DFT results

Sr2NiPd (space group P63/mmc) by PBEsol (remark: without LO-TO splitting) → top zone-centre optical mode 233 cm⁻¹
MnFe3PtNi (space group No. 25) by PBEsol (remark: doubtful; without LO-TO splitting) → top zone-centre optical mode 272 cm⁻¹